First-principles data

Measurements on MgFeSi2O6 (hypersthene, Pbca) find a formation enthalpy of -658.6 kcal/mol. r2SCAN+U gives MgFeSi2O6 (No. 15) a formation energy of -2.80 eV per atom.

r2SCAN+rVV10 predicts that Ba2GeAs2 (No. 14) (at 600 K) has a median mean free path of heat-carrying phonons of 15 nm, a median group speed of heat-conducting phonon modes of 2.0 km/s and a median lifetime of heat-carrying phonons of 6.6 ps.